DFT results

r2SCAN gives Ti3Mo2Tc2(10-10) surface (R-3m) a workfunction of 3.86 eV.
r2SCAN+rVV10 predicts that Ta35AgTe5Se5 (P4) has a mass per unit volume of 13.51 g/cm³.
a search for surface states (r2SCAN) gives hexagonal diamond Si (P6_3/mmc) (remark: may differ on a face or cut of like energy) a calculated surface Eg with a semi-local functional of 0.00 eV.
r2SCAN predicts that Mn5Ge3 (P6_3/mcm) has a modulus of rigidity of 61 GPa and an elastic modulus (E) of 153 GPa.
r2SCAN+rVV10 gives K2Y4Sn2S11 (P4/ncc) an E_f of -1.71 eV atom⁻¹.
r2SCAN gives PdAu9Ta12N10 (Pmm2) a net magnetic moment μ of 0.00 Bohr magnetons per atom.
r2SCAN predicts that LaTaO4 (P2/c) has a mass per unit volume of 7.69 g/cm³, an E_compound − E_competing phases of -51 meV per atom and an atomization energy per atom of 7.39 eV atom⁻¹.
r2SCAN predicts that the (0001) surface of Ge3B7As3N7 (P-3) has an ionization potential (IP) of 5.46 eV.
r2SCAN+U gives Mg24Zn4PdV3O32 (I4/mmm) an atomic volume of 9.6 A^3/atom.
r2SCAN predicts that WAlC2(10-12) surface (P6_3/mmc) has a surface energy per unit area of 1.47 J/m².
HSE06+D3 predicts that Rb2LiAlAs2 (Pmmn) has a calculated bandgap of 1.05 eV.
r2SCAN gives Bi4Ti9O18 (P-1) an atomic volume of 15.5 A^3/atom.
r2SCAN predicts that B2 CoBe has a maximum local magnetic moment of 0.51 Bohr magnetons, a saturation magnetisation μ_0M_s of 0.31 T, an unsigned degree of spin polarisation at EF of 64 % and an energetic preference for ferromagnetism over the lowest-lying alternative ordering of 13 meV per magnetic atom.
r2SCAN+rVV10 gives RbY2Te3 (P6_3/mmc) a bulk modulus B of 37 GPa.
r2SCAN gives CsDyCdSe3 (Cmcm) a modulus of rigidity of 16 GPa and an elastic modulus (E) of 40 GPa.
r2SCAN gives the (012) surface of Os4ZnAl6Si (P21) (remark: may be polar) a surface energy per unit area of 2.23 J/m².